Computed values

We ran PBEsol on a (101)-oriented film of AgO (~8 Å thick, outermost O replaced by N) and found that its density of states within about 0.2 eV of the Fermi level is 0.421 states/eV per atom. When the tetragonal ordered Sn0.5Si0.5(100) surface [No. 119] (film 10.7 angstroms in thickness) is calculated with RPBE, the density of states within about 0.2 eV of the Fermi level is 0.442 states/eV per atom. We ran r2SCAN on YMn2GeC [Cmcm] and found that its density of states within about 0.2 eV of the Fermi level is 0.413 states/eV per atom, its spin polarisation near the Fermi level is -20.05 % and its largest spin moment on one atom is 1.716 μB. When a (11-20)-oriented surface of millerite (NiS) [No. 160] (film 14.1 angstroms in thickness) is calculated with PBEsol, the density of states within about 0.2 eV of the Fermi level is 0.421 states/eV per atom. When the (100) surface of AgInCuSn [Pmn21] (4.1 Å film) is calculated with PBEsol+D3(BJ) (remark: doubtful), the density of states within about 0.2 eV of the Fermi level is 0.450 states/eV per atom. When RbHg2 [Imma] is calculated with PBEsol, the density of states within about 0.2 eV of the Fermi level is 0.557 states/eV per atom. When a (111)-oriented film of Ir (~11 Å thick, outermost Ir replaced by Rh) is calculated with PW91, the density of states within about 0.2 eV of the Fermi level is 1.327 states/eV per atom. When the orthorhombic ordered W0.25Mo0.75(010) surface [No. 65] (film 8.9 angstroms in thickness) is calculated with PBEsol (remark: doubtful), the density of states within about 0.2 eV of the Fermi level is 0.849 states/eV per atom.